Formula & Symmetry & Case & Theory & Remark & Result \\
\hline
HfO2 (hafnium oxide) & Pca2_1 & defect pair of a carbon-on-oxygen substitution and a silicon-on-hafnium substitution, charge -1, spin 1/2, on the O site with 4 Hf at a mean 2.18 Å, about C1 symmetry, nucleus: Hf with 6 O at 2.04 to 2.35 Å and 1 C at 2.33 Å, 2.33 Å from the atom with the most spin & HSE06 hybrid DFT & this charge is never the stable one; the electron may be partly the host's own & net unpaired spin inside the atomic Voronoi polyhedron 0.042 electrons; s-projected spin magnetization within the atom's PAW sphere 0.002 electrons; N_p↑ − N_p↓ in the atom's PAW sphere 0.006 electrons; d-projected spin magnetization within the atom's PAW sphere 0.027 electrons \\
4H-silicon carbide & - & ruthenium at an interstitial site, 4H polytype, charge +1, spin 1/2, about Cs symmetry, nucleus: Si with 4 C at 1.78 to 2.01 Å and 1 Ru at 2.17 Å, 2.17 Å from the atom with the most spin, mean of 2 alike & DD-PBE0 on HSE06 geometries & - & net unpaired spin inside the atomic Voronoi polyhedron 0.037 electrons \\